First-principles data

Q: What does DFT-HSE06 give for O interstitial near the o-HfO₂(100)/a-SiO₂ interface (5.6 Å into the orthorhombic HfO2 from interface 2, bonded to 3 Hf + 1 O at charge 0, bonded to 3 Hf at charge -2) (remark: one site in one model; this method missed its lab check)?
A: The transition level above valence band of orthorhombic HfO2 (0/-2) is 2.37 eV, the transition level below conduction band of orthorhombic HfO2 (0/-2) is 3.67 eV, the transition level above valence band of amorphous SiO2 (0/-2) is 2.76 eV and the transition level below conduction band of amorphous SiO2 (0/-2) is 4.71 eV.